Simulation summary

Calculations on a (111)-oriented Cu3Au-type MnPt₃ surface (8.9 Å film) with r2SCAN+rVV10 yield a work function Φ of 5.23 eV.

With PBE, we obtain for the (11-20) surface of FeTaN2 in P-6m2 (4.4 Å film) a work function Φ of 4.03 eV.

With revPBE, we obtain for a (100)-oriented HfTiN surface in Cmmm (13.9 Å film) a work function Φ of 2.79 eV.

With PBEsol, we obtain for a (110)-oriented rocksalt titanium nitride surface in Fm3̄m (9.0 Å film) a work function Φ of 2.88 eV. In experiments on TiN (Fm-3m), the work function is 4.7 eV.

With PBE, we obtain for the (11-20) surface of Cu5Zn2 in R-3m (5.3 Å film) a work function Φ of 4.32 eV.

Calculations on substitutional bromine on the tellurium site (site 1 of 3) in a sheet of ordered Sb₂S₁.₅Te₁.₅ (1 in 6) with PBEsol (remark: doubtful) yield a work function Φ of 4.89 eV.

With PBE, we obtain for substitutional indium on the tin site in a sheet of SnAsSe₃ (1 in 6) a work function Φ of 4.86 eV.

Calculations on a (001)-oriented B1 hafnium nitride surface (13.6 Å film) with rev-vdW-DF2 yield a work function Φ of 2.71 eV. When HfN (Fm-3m) is measured, the work function is 3.7 eV.